Simulation summary

## F at the Σ5 symmetric tilt grain boundary on the (210) plane with [001] tilt axis in fcc Ir, one Ir atom replaced by solute per 0.83 nm² of GB, 0.8 Å from the boundary plane
r2SCAN results
remark: this method missed its lab check
segregation energy from a substitutional site in bulk Ir (negative if bound): -1.41 eV